{"compound": "bare Mo(110) slab", "system": "surface Mo atom (bonded to 10 Mo, and to Cl of the adsorbate; level with the adsorbate-free surface's top heavy atom; one of 4 alike) beside reacted SiCl2 (split into Si (on Mo) and 2 × Cl (on Mo)), at a coverage of 0.89/nm²", "method": "RPBE ΔSCF on r2SCAN+rVV10 geometries", "remark": "its lab check passed, but had no case like this; other products may be lower", "core-level Mo 3d5/2 binding energy (from the Fermi level, calibrated to one measured line) [eV]": 227.72, "core-level Mo 3d5/2 binding-energy shift (relative to the substrate's own line) [eV]": -0.18}